Computed values

compound & space group & system & theory & result \\
\hline
AlSe2O5F & P2/c & - & r2SCAN+D4 & heat of formation -1.7 eV per atom \\
Nb7Zr & Im-3m & (100) surface & r²SCAN & E_surf 2.2 J m⁻² \\